Calculated properties

Crystal & Space group & System & Theory & Mean density of states in a window of roughly ±0.2 eV centred on E_F [states/eV per atom] \\
\hline
WSiGe & Pmmn & (010) surface, 4.0 Å film & DFT-r2SCAN & 1.043 \\